Task: estimate the PBE result for lonsdaleite Ge (at 1.5 GPa) (remark: doubtful: it includes the strain energy of another functional's geometry).
Answer: enthalpy relative to the diamond structure 15.59 meV/atom